α-cristobalite SiO2(101) with 4.9 single silanols per nm², band of the O-C stretch of CH3 bonded to O (the higher in wavenumber of 2 such; one mode per cell) at the reacting site after the step O-Hf(OMe)3* → O-HfH(OMe)2* + H2C=O (earlier: Hf(OMe)4 monomer binds at O-H and loses OMe as MeOH), 1.6 nm² cell by rev-vdW-DF2 (remark: the product may have lower forms) -> mean bond length ⟨r⟩ of the stretching bonds 1.425 angstrom
Si(100)-(2×1), with one H on each dimer atom, band of the symmetric Si-O stretch of O bonded to C and Si (the higher in wavenumber of 2 such; one mode per cell) at the reacting site after the step Si-H* + SiPh(OMe)3 → Si-SiPh(OMe)2* + MeOH, 1.2 nm² cell by r²SCAN+rVV10 (remark: the product may have lower forms) -> mean bond length ⟨r⟩ of the stretching bonds 1.642 angstrom, Cartesian interatomic force constant along the bond 24.1 eV/Å², proportion of the band due to the named motion 40 %